Calculated properties

Calculations on a neutral Ar interstitial in SrPt3P [C2/m] (30-atom cell, from the pure elements) with TPSS (remark: doubtful: it includes the strain energy of another functional's geometry) yield a formation energy of 5.01 eV. With PBEsol, we obtain for P substituting for C in Cr4GeC2As [P-6m2] (1 in 8) (remark: doubtful) a lattice parameter a of 3.010 Å, a unit-cell parameter c of 11.48 Å, a mean distance between the dopant and its 6 nearest neighbours of 2.207 Å and a ΔV_atom/V_atom of 3.583 %. With PBEsol, we obtain for the (010) surface of Sr2HfPbO6 [P21/c] (11.8 Å film) an ionization potential of 6.13 eV. With optB88-vdW, we obtain for the point defect V_Al (q = 0) (site 5 of 5) in Mo₂NiAl₉ [P1, #1] (36-atom cell, from the pure elements) (remark: doubtful: it includes the strain energy of another functional's geometry) a formation energy of 1.74 eV. With HSE06, we obtain for MgNiN [P4/mmm] a calculated bandgap energy of 0.00 eV. With AM05, we obtain for Pt₉Pd₂Au [P4/mmm, #123] a mean density of states in a window of roughly ±0.4 eV centred on E_F of 1.510 states/eV per atom. With PBEsol, we obtain for the (11-20) surface of InAl3P2Sb2 [P3m1] (6.3 Å film) an E_vac − E_CBM of 4.55 eV. Calculations on the (010) surface of VWMo2Si8 [Cmm2] (3.9 Å film) with PBEsol+DMFT yield a calculated bandgap energy of 0.00 eV. With PBEsol, we obtain for the point defect Sr_Sc in Sc₂IrO₆ [P4₂/mnm, #136] (1 in 8) a substitution energy E_sub of 3.96 eV. Calculations on a (010)-oriented HfSb₂ surface [Pnnm, #58] (18.7 Å film) with HISS yield a calculated bandgap energy of 0.00 eV. Calculations on a (001)-oriented orthorhombic perovskite CaZrO₃ surface (5.6 Å film) with HSE06 yield an E_vac − E_CBM of 1.81 eV. With PBEsol+DMFT, we obtain for Sc substituting for Ta in TaFe4Zn [F-43m] (1 in 4) a largest persistent d-electron local moment in the paramagnet of 1.125 μ_B and a largest instantaneous d-shell moment m_inst of 2.054 μ_B. With PBEsol, we obtain for a (100)-oriented Ti₆RhCu surface [I4/mmm, #139] (4.3 Å film) a mean density of states in a window of roughly ±0.2 eV centred on E_F of 1.434 states/eV per atom. Calculations on a (001)-oriented VCu₂ surface [I4/mmm, #139] (11.3 Å film) with HSE06 yield a mean density of states in a window of roughly ±0.2 eV centred on E_F of 0.864 states/eV per atom. Calculations on FeW₃ [Fm3̄m, #225] with PBEsol yield a cell volume per atom of 14.6 Å³ per atom. With BLYP, we obtain for a (112̄0)-oriented SrPdP surface [P6₃/mmc, #194] (10.2 Å film) (remark: doubtful: it includes the strain energy of another functional's geometry) a surface formation energy of 0.74 J m⁻². Calculations on the (100) surface of ScMnRuSi2 [I-4m2] (5.8 Å film) with r²SCAN+rVV10 yield a net magnetic moment μ of 0.66 μB/atom. With EAM (force field), we obtain for a (101)-oriented MoSi2-type Au₂Al surface (15.6 Å film) a surface formation energy of 1.12 J m⁻². With PBEsol, we obtain for Cu₅Hg₂Ga [Fmmm, #69] a mean density of states in a window of roughly ±0.4 eV centred on E_F of 0.242 states/eV per atom. With PBEsol, we obtain for Ti substituting for Al (site 2 of 3) in In2Ga3Al3P8 [Pm] (1 in 6) a net spin magnetisation per cell of 1 μ_B and a maximum local spin moment of 0.663 μ_B. Calculations on the point defect Clᵢ (q = 0) in Cs₃MnCl₅ [I4/mcm, #140] (36-atom cell) with r²SCAN+rVV10 yield a net spin magnetisation per cell of 19 μ_B and a maximum local spin moment of 4.375 μ_B. With r2SCAN, we obtain for Sr₆SiGeN₆ [R3, #146] a heat of formation of -0.96 eV atom⁻¹. With HSE06, we obtain for Ti2Ta2Ru3Cu [R3m] a mean density of states in a window of roughly ±0.4 eV centred on E_F of 0.358 states/eV per atom. Calculations on a (110)-oriented Pt₂Ni₅Ga₂ surface [C2/m, #12] (10.1 Å film) with r2SCAN yield a mean nearest-neighbor separation of 2.447 Å, a film thickness (nucleus to nucleus) of 9.407 Å and a minimum interatomic distance of 2.381 Å. Calculations on a (001)-oriented KTlCl₄ surface [I4₁/a, #88] (7.5 Å film) with PBEsol yield an ionization potential of 7.66 eV. Calculations on the point defect Zn_Al (next to 6 Al, 3 Ta and 3 Zr) in Zr₃Ta₃Al₂C₄ [P3m1, #156] (1 in 6) with HSE06 yield a mean density of states in a window of roughly ±0.4 eV centred on E_F of 0.274 states/eV per atom. With LDA, we obtain for a (112̄0)-oriented CuSnSb surface [P3m1, #156] (4.0 Å film) (remark: doubtful: it includes the strain energy of another functional's geometry) a surface formation energy of 0.73 J m⁻². Calculations on a neutral Ta vacancy (site 2 of 3) in Ta3Mo3C4 [P4mm] (40-atom cell, from the pure elements) with SOGGA (remark: doubtful: it includes the strain energy of another functional's geometry) yield a formation energy of 4.74 eV. Calculations on Sc2HfZn6 [P6/mmm] with r²SCAN+SOC yield a heat of formation of -0.36 eV atom⁻¹. Calculations on a (112̄0)-oriented ThCd₂ surface [P6/mmm, #191] (7.5 Å film) with BEEF-vdW yield a workfunction of 4.10 eV. Calculations on a (001)-oriented Ti₃Zn₂N surface [P4₁32, #213] (5.1 Å film) with PBEsol yield a mean density of states in a window of roughly ±0.2 eV centred on E_F of 1.106 states/eV per atom. With HSE06, we obtain for Bi substituting for Cu (4-fold site) in Cu2SO5 [C2/m] (12.5% Bi) (remark: doubtful) a calculated maximum gap around the Fermi energy of 1.576 eV, a calculated energy separation between the highest filled and lowest empty states of 1.576 eV, a net spin magnetisation per cell of 2 μ_B and a maximum local spin moment of 0.763 μ_B.